Q: What does ωB97X-D3(BJ) give for the reaction of PtCl₂(CO)₂ with H₂O₂ to form Pt(OOH)Cl(CO)₂ and HCl in the gas phase?
A: The activation entropy at 298 K and 1 bar (from separated reactants, singlet path) is -171.6 J/(mol K) and the zero-point contribution to the activation enthalpy (from separated reactants, singlet path) is 5.8 kJ/mol.

Task: estimate the HSE06 result for the complex formed by an oxygen substitutional on nitrogen and a manganese substitutional on gallium in gallium nitride (GaN) (in its lowest form at each charge) (remark: the pair may not be bound; not checked against measurements).
Answer: transition level above the valence band top at a hydrostatic volume change of -1.5% (+2/+1) 0.298 eV, transition level above the valence band top at a hydrostatic volume change of +1.5% (+2/+1) 0.284 eV, transition level above the valence band top at -2% biaxial strain in the (001) plane (+2/+1) 0.302 eV, transition level above the valence band top at +2% biaxial strain in the (001) plane (+2/+1) 0.145 eV, transition level above the valence band top at -1% strain under uniaxial stress along [100] in the most favourable orientation (+2/+1) 0.286 eV and transition level above the valence band top at +1% strain under uniaxial stress along [100] in the most favourable orientation (+2/+1) 0.260 eV